First-principles data

1. amorphous InGaZnO4 (cooled at 3 K/ps), Ga atom (bonded to 5 O at 1.86 to 2.04 Å), defect-free, quenched sample 7: r2SCAN with semicore states (remark: such values missed their lab check; a learned potential made the glass) C_Q(⁷¹Ga) -14.1 MHz